Calculated properties

Compound & Space group & System & Functional & Remark & Result \\
\hline
ordered Zr$_{0.5}$Hf$_{0.5}$S$_{1.75}$Se$_{0.25}$ & Cm & P = 8 GPa & CAM-B3LYP & - & theoretical energy gap 3.18 eV \\
ordered Cs$_{0.5}$Rb$_{1.5}$PdH$_{4}$ & P$\bar{4}$ & P = 2 GPa & HSE06 & - & length of lattice vector a 5.784 angstrom; length of lattice vector c 8.302 angstrom; crystallographic density D$_{x}$ 3.648 g/cm³; average nearest-neighbor distance 2.002 angstrom; shortest Cs–X distance (X in the first shell) 2.934 angstrom; first-shell Cs bond distance (max.) 3.044 angstrom \\
Cu2CdGeSe2Te2 & Fmm2 & -0.8% uniaxial strain along [100] & r²SCAN & - & volume per atom 25.8 A^3/atom \\
Rh$_{2}$B$_{3}$ & P6$_{3}$/mmc & - & PBEsol & - & heat of formation -0.18 eV atom⁻¹ \\
AgW$_{3}$ & Fm$\bar{3}$m & - & PBEsol & without LO-TO splitting & maximum zone-center phonon frequency (no LO-TO splitting) 167 cm-1 \\
cubic Ba2CdWO6 (barium cadmium tungsten oxide) & Fm-3m, no. 225 & at the lattice parameters of Ba2MnWO6 & r²SCAN & - & min. optical phonon freq. at Γ (imag. as negative) -98.56 cm-1 \\
ScInGaAlAs$_{4}$ & Pm & - & PBE0 & - & theoretical direct band gap 2.032 eV \\
WPt2Co & Cmcm & at 6 GPa & LDA & - & density of states N(E) averaged over approximately E$_{F}$ ± 0.2 eV 0.961 states/eV per atom; spin polarization around the Fermi energy -14.21 %; largest on-site spin moment 0.201 Bohr magnetons \\